Compound  Space group  System  Functional  Theoretical smallest direct gap [eV]
N8 Pb1 Si5  No. 166  +1.5% (0001) biaxial strain  HSE06@PBE  2.150